Simulation summary

Au3Sn2Bi2 [C2/m], (110) surface, 12.1 Å film | PET-MAD-S 1.6 (machine-learned potential) | specific surface energy 0.59 J/m²
Mg₂NiAg [No. 225], (110) surface plane, 11.1-Å-thick slab | PET-OMat-S (machine-learned potential) | specific surface energy 0.97 J/m²
InGa₄P₂As₃ [No. 119], (100) surface plane, 8.0-Å-thick slab | r²SCAN | specific surface energy 0.74 J/m²
Sc4PtAu2Zn [R-3m], (11-20) surface, 4.7 Å film | r²SCAN | specific surface energy 1.27 J/m²
Sc₂TaNbGe₂ [No. 115], (001) surface plane, 7.4-Å-thick slab | LDA (remark: doubtful: it includes the strain energy of another functional's geometry) | specific surface energy 1.25 J/m²
V3W3N4 [P4mm], (110) surface, 8.2 Å film | rev-vdW-DF2 (remark: doubtful: it includes the strain energy of another functional's geometry) | specific surface energy 1.99 J/m²
TiTaO₄ [No. 13], (010) surface plane, 11.3-Å-thick slab | PET-OMat-S (machine-learned potential) | specific surface energy 1.26 J/m²
Pd₂Cu₃Ga₈ [No. 65], (010) surface plane, 18.4-Å-thick slab | HSE06 (remark: doubtful: it includes the strain energy of another functional's geometry) | specific surface energy 1.09 J/m²
Rh₂Si [No. 62], (100) surface plane, 5.4-Å-thick slab | PET-OMAD-S (machine-learned potential) | specific surface energy 2.48 J/m²
Sr₆SeTe₅ [No. 12], (010) surface plane, 6.9-Å-thick slab | r²SCAN | specific surface energy 0.67 J/m²
In₃GaN₂As₂ [No. 8], (010) surface plane, 3.8-Å-thick slab | PET-OMAD-S+D3(BJ) (machine-learned potential) | specific surface energy 0.77 J/m²
ScZrS [No. 129], (100) surface plane, 9.0-Å-thick slab | HSE06 (remark: doubtful: it includes the strain energy of another functional's geometry) | specific surface energy 1.45 J/m²
PtPd₃ [No. 187], (112̄0) surface plane, 5.5-Å-thick slab | r²SCAN | specific surface energy 1.87 J/m²
HfTiPdCu [P4mm], (110) surface, 4.5 Å film | PET-OMat-S (machine-learned potential) | specific surface energy 1.60 J/m²
ReGaSi [No. 129], (110) surface plane, 9.0-Å-thick slab | PBEsol | specific surface energy 2.23 J/m²
ordered AlP₀.₅As₀.₅ [No. 166], (112̄0) surface plane, 9.0-Å-thick slab | r²SCAN | specific surface energy 0.74 J/m²